First-principles data

When a Ga substitutional on Mg (Ga<sub>Mg</sub>) in CdMgTe<sub>2</sub> (R3m) (under +0.75% of biaxial strain in the (0001) plane ({111} on the underlying cubic axes), 1 in 7) is calculated with GGA-PBEsol, the theoretical largest E<sub>g</sub> near the Fermi energy is 1.014 eV and the theoretical gap between the highest occupied and lowest unoccupied levels is 0.000 eV.
We ran rigid-ion Morse (force field) on the tetragonal O<sub>2</sub>Zr (100) surface (9.0 Å film) (remark: doubtful) and found that its surface energy σ is 2.5 J/m2. Experimentally, O2Zr (tetragonal, P42/nmc) has a mean surface energy of 0.9 J/m² (nanostructure, surface enthalpy, nanocrystalline samples, area from XRD crystallite size, oxide melt solution calorimetry).
We ran PBE+U on thortveitite-type Mn<sub>2</sub>O<sub>7</sub>P<sub>2</sub> and found that its maximum spin magnetic moment on a single atom is 4.707 μ_B.
When the (11-20) surface of KMgAs (P63mc) (4.5 Å film) is calculated with GGA-PBE, the ionization potential (IP) is 2.8 eV.
We ran GGA-PBE on NiAs-type BiNi and found that its density of electronic states g(E) within roughly 0.4 eV on either side of the Fermi level is 0.609 states/eV per atom.
When a neutral Ga monovacancy (V<sub>Ga</sub>) in AsGaInSb (Pmm2) (32-atom cell) is calculated with GGA-PBEsol, the avg. 1NN radial relaxation around the defect (+ outward, − inward) is -0.347 angstrom and the maximum host-atom displacement is 0.521 angstrom.
We ran r²SCAN on a neutral Cl vacancy in Na3OCl (Pm-3m) (40-atom cell) and found that its net spin magnetization integrated over the cell is 1 μ_B and its maximum spin magnetic moment on a single atom is 0.016 μ_B.
When the Hg<sub>6</sub>SeTe<sub>5</sub> (010) surface (Cm) (6.8 Å film) is calculated with GGA-PBEsol, the ionization potential (IP) is 5.0 eV.
We ran r²SCAN on the (11-20) surface of Nb2SC MAX phase (P63/mmc) (6.5 Å film) and found that its density of electronic states g(E) within roughly 0.2 eV on either side of the Fermi level is 0.738 states/eV per atom.
We ran PBE+D3(BJ) on an antimony-for-sulfur substitution in trigonal ordered GaTe$_{0.5}$Se$_{0.25}$S$_{0.25}$ (P3m1, trigonal) (1 in every 4 substituted) (remark: doubtful) and found that its net spin magnetization integrated over the cell is 0.206 μ_B and its maximum spin magnetic moment on a single atom is 0.026 μ_B.
We ran r²SCAN on the B31 NiSi (001) surface (5.6 Å film) and found that its workfunction is 4.4 eV. As measured, NiSi (Pnma) has a work function of 4.84 eV (approximate value).
We ran r²SCAN on AsBiInSb (R3m) and found that its V/N is 28 A^3/atom.